Calculated properties

Calculations on rhombohedral Pb2SnCd2Te5 (R3m, no. 160) with PET-MAD-S 1.6 (machine-learned potential) yield a shear modulus (Hill average) of 17.09 GPa, a Young's modulus (Hill average) of 45.19 GPa, an elastic constant C11 of 62.50 GPa, an elastic constant C12 of 33.04 GPa, an elastic constant C13 of 31.93 GPa and an elastic constant C33 of 62.59 GPa.

Calculations on trigonal HfSi7C8 (P3m1, no. 156) with LDA yield a calculated smallest direct gap of 1.350 eV.